compound  space group  theory  mean H NN distance [Å]  mean F NN distance [Å]
Au3Li3H4F2  Cm  HSE06  1.608  1.908